Ca4MnTa3N8 (R-3m) by r²SCAN → (ρλ)_max (worst transport axis) 24.8 ×10⁻¹⁶ Ω m², transport spin polarization Pt -17 %